Calculated properties

AlAs5GaIn4P [Cm]; GGA-PBEsol; unit-cell edge length a 18.25 Å; lattice parameter b 4.180 Å; unit-cell parameter c 8.343 Å; ρ_calc 5.153 g/cm³; mean nearest-neighbour (NN) spacing 2.524 Å; angle between the a and c axes of the conventional cell 103.2 deg
wurtzite aluminum nitride [P63mc], (0001) in-plane biaxial strain of -0.5%; GGA-PBE; unit-cell edge length a 3.113 Å; unit-cell parameter c 5.030 Å; ρ_calc 3.225 g/cm³; mean nearest-neighbour (NN) spacing 1.896 Å; minimum distance from N to its nearest neighbors 1.896 Å; longest N–X distance (X = first-shell neighbor) 1.912 Å [experiment: unstrained AlN (wurtzite, P63mc): a = 3.11, c = 4.98 Å (300 K), density 3.3 g/cm³ (298 K)]
SrRuO3 (SRO) [C2/m], (100) in-plane biaxial strain of -2%; GGA-PBE; unit-cell edge length a 9.820 Å; lattice parameter b 5.499 Å; unit-cell parameter c 7.751 Å; ρ_calc 6.025 g/cm³; mean nearest-neighbour (NN) spacing 2.131 Å; minimum distance from Ru to its nearest neighbors 1.940 Å [experiment: unstrained SrRuO3 (orthorhombic, Pnma): density 6.484 g/cm³]
KLaO6Sn2 [I-42m]; GGA-PBEsol; unit-cell edge length a 5.657 Å; unit-cell parameter c 8.274 Å; ρ_calc 6.413 g/cm³; mean nearest-neighbour (NN) spacing 2.166 Å
Cd2Se3Sn2Te [Pmmm], (001) in-plane biaxial strain of +0.75%; GGA-PBE; unit-cell edge length a 4.280 Å; lattice parameter b 5.979 Å; unit-cell parameter c 8.495 Å; ρ_calc 6.315 g/cm³; mean nearest-neighbour (NN) spacing 2.956 Å; minimum distance from Sn to its nearest neighbors 2.929 Å
Ag5Ge2 [R-3m], +1% biaxial strain in the (10-10) plane; GGA-PBEsol; unit-cell edge length a 4.429 Å; unit-cell parameter c 21.92 Å; ρ_calc 9.057 g/cm³; mean nearest-neighbour (NN) spacing 2.666 Å; minimum distance from Ag to its nearest neighbors 2.636 Å; longest Ag–X distance (X = first-shell neighbor) 3.467 Å
Er2Mn17B3 [R-3m]; GGA-PBE; unit-cell edge length a 8.605 Å; unit-cell parameter c 12.44 Å
CoCrSmY2 [Pnnm]; GGA-PBE; unit-cell edge length a 9.737 Å; lattice parameter b 13.21 Å; unit-cell parameter c 3.762 Å
Co13Fe4SmTm [R3m]; GGA-PBE; unit-cell edge length a 8.328 Å; unit-cell parameter c 12.21 Å
CsF6ScTl2 [I4/m], pressure: 8 GPa; r²SCAN; unit-cell edge length a 6.073 Å; unit-cell parameter c 9.424 Å; ρ_calc 6.694 g/cm³; mean nearest-neighbour (NN) spacing 2.196 Å; minimum distance from F to its nearest neighbors 1.975 Å; longest F–X distance (X = first-shell neighbor) 2.009 Å
CuGaO2 (copper gallium oxide) [P3m1]; GGA-PBEsol; unit-cell edge length a 3.184 Å; unit-cell parameter c 5.416 Å; ρ_calc 5.770 g/cm³; mean nearest-neighbour (NN) spacing 1.899 Å [experiment: CuGaO2 (R-3m): density 6.034 g/cm³ (X-ray)]
chalcopyrite copper indium diselenide, -2% strain applied along the [001] axis; GGA-PBE; unit-cell edge length a 5.910 Å; unit-cell parameter c 11.56 Å; ρ_calc 5.530 g/cm³; mean nearest-neighbour (NN) spacing 2.492 Å; minimum distance from Se to its nearest neighbors 2.439 Å; longest Se–X distance (X = first-shell neighbor) 2.652 Å [experiment: unstrained CuInSe2 (chalcopyrite, I-42d): a = 5.782, c = 11.564 Å, density 5.77 g/cm³]